At the HSE06 on r²SCAN+rVV10 geometries level, Al0.75Sc0.25N with 12.5% cation-site In doping in the layered-hexagonal (h-BN-type) phase, layers held planar (fully relaxed, single Al30Sc12In6N48 SQS) (remark: not checked against measurements) shows a ΔE_VBM with respect to the wurtzite phase (aligned at anion sites) of 1.09 eV and a shift of the conduction band minimum from its wurtzite-phase value, referenced to the anions of 0.12 eV.
At the HSE06 on r²SCAN+rVV10 geometries level, zincblende GaN with 4.17% La cation substitution (fully relaxed, single Ga46La2N48 SQS) (remark: not checked against measurements) shows a ΔE_VBM with respect to the wurtzite phase (aligned at anion sites) of -0.02 eV and a shift of the conduction band minimum from its wurtzite-phase value, referenced to the anions of -0.16 eV.
According to HSE06 on r²SCAN+rVV10 geometries, GaN in the flat-layer P6_3/mmc-type hexagonal structure (planarity imposed), with Ca on 12.5% and Ti on 12.5% of cation sites (fully relaxed, single Ga36Ca6Ti6N48 SQS) (remark: not checked against measurements) has a ΔE_VBM with respect to the wurtzite phase (aligned at anion sites) of 0.14 eV and a shift of the conduction band minimum from its wurtzite-phase value, referenced to the anions of 0.13 eV.
According to HSE06 on r²SCAN+rVV10 geometries, GaN in the flat-layer P6_3/mmc-type hexagonal structure (planarity imposed), with Mg on 4.17% and Nb on 2.08% of cation sites (fully relaxed, single Ga45Mg2NbN48 SQS) (remark: not checked against measurements) has a ΔE_VBM with respect to the wurtzite phase (aligned at anion sites) of 0.52 eV and a shift of the conduction band minimum from its wurtzite-phase value, referenced to the anions of 0.00 eV.
At the HSE06 on r²SCAN+rVV10 geometries level, Al0.75Sc0.25N with 33.3% cation-site Ga doping in the layered-hexagonal (h-BN-type) phase, layers held planar (fully relaxed, single Al20Ga16Sc12N48 SQS) (remark: not checked against measurements) shows a ΔE_VBM with respect to the wurtzite phase (aligned at anion sites) of 1.10 eV and a shift of the conduction band minimum from its wurtzite-phase value, referenced to the anions of -0.07 eV.
According to HSE06 on r²SCAN+rVV10 geometries, zinc blende GaN with Zn on 4.17% of the cation sites and Ti on 4.17% of the cation sites (stress-free, one quasi-random Ga44Zn2Ti2N48 cell) (remark: not checked against measurements) has a ΔE_VBM with respect to the wurtzite phase (aligned at anion sites) of 0.36 eV and a shift of the conduction band minimum from its wurtzite-phase value, referenced to the anions of -0.19 eV.
According to HSE06 on r²SCAN+rVV10 geometries, zincblende GaN with 4.17% B cation substitution (fully relaxed, single Ga46B2N48 SQS) (remark: not checked against measurements) has a ΔE_VBM with respect to the wurtzite phase (aligned at anion sites) of 0.00 eV and a shift of the conduction band minimum from its wurtzite-phase value, referenced to the anions of -0.18 eV.
At the HSE06 on r²SCAN+rVV10 geometries level, La-doped rocksalt AlN with 8.33% of the cation sites substituted (fully relaxed, single Al44La4N48 SQS) (remark: not checked against measurements) shows a ΔE_VBM with respect to the wurtzite phase (aligned at anion sites) of 0.63 eV and a shift of the conduction band minimum from its wurtzite-phase value, referenced to the anions of -0.51 eV.